Computed values

When ordered GaSe<sub>0.75</sub>S<sub>0.25</sub> (No. 8) is calculated with r²SCAN+D3(BJ), the calculated minimum direct band gap is 1.619 eV. We ran GAM on Lu2Cu2S2TeSe (Cm) and found that its calculated minimum direct band gap is 1.441 eV. We ran HSE12s on TlAlMo2O8 (P-3m1) and found that its calculated minimum direct band gap is 5.337 eV. When I4 K1 Na1 Tl2 (No. 10) (-1.5% uniaxial deformation along [100]) is calculated with evGW@r²SCAN, the calculated minimum direct band gap is 4.854 eV. When In2 N4 Si1 Zn1 (No. 121) is calculated with r²SCAN-L, the calculated minimum direct band gap is 1.227 eV. When F6 Ga1 Sc1 (No. 225) is calculated with GW (G₀W₀@HSE06), the calculated minimum direct band gap is 11.59 eV. When Rb2Na2SeTe (P4mm) is calculated with PBEsol, the calculated minimum direct band gap is 1.876 eV. When ordered In<sub>0.75</sub>Ga<sub>0.25</sub>Se (No. 160) (under biaxial strain of +3% in the (0001) plane) is calculated with LDA (remark: doubtful: the k-points may have missed a band edge, or a crossing of bands), the calculated minimum direct band gap is 0.372 eV. We ran HSE06 on Ag2 Se3 Si1 (No. 15) (using the Ag<sub>2</sub>SiS<sub>3</sub> cell parameters) and found that its calculated minimum direct band gap is 0.539 eV. We ran vdW-DF-C09 on Cd1 S3 Te2 Zn4 (No. 44) and found that its calculated minimum direct band gap is 0.826 eV. We ran r²SCAN on MoS3 (P63) and found that its calculated minimum direct band gap is 0.766 eV. When Ga5 In1 Sb6 (No. 156) (under biaxial strain of -1% in the (10-10) plane) is calculated with HSE12s, the calculated minimum direct band gap is 0.366 eV, the elastic strain energy is 2.238 meV/atom and the mean in-plane normal stress in the tension-positive convention is -1.218 GPa. We ran r²SCAN on cesium bisulfide (CsHS) (No. 11) (under biaxial strain of +1% in the (010) plane) and found that its calculated minimum direct band gap is 3.635 eV. When ScGaAl2N4 (Cmmm) (at 12 GPa) is calculated with HSE06, the calculated minimum direct band gap is 3.594 eV. We ran LDA+U+SOC on H1 Lu1 S1 (No. 194) and found that its calculated minimum direct band gap is 1.557 eV. When ordered Cd<sub>0.625</sub>Hg<sub>0.375</sub>S (No. 156) (under biaxial strain of -3% in the (0001) plane) is calculated with LDA (remark: doubtful: the gap is so narrow that the bands may be crossed or inverted), the calculated minimum direct band gap is 0.081 eV.